- N on O's site near the interface of amorphous HfO2 on amorphous In2O3, 5.5 Å into the amorphous In2O3 from interface 1: HISS (remark: one site in one model; a metastable level in HSE06; the glass itself may hold the carrier; includes a wider rearrangement of the stack; an unsure charge correction; the same calculation in HSE06 missed its lab check) transition level above valence band of amorphous In2O3 (+7/+6) 2.30 eV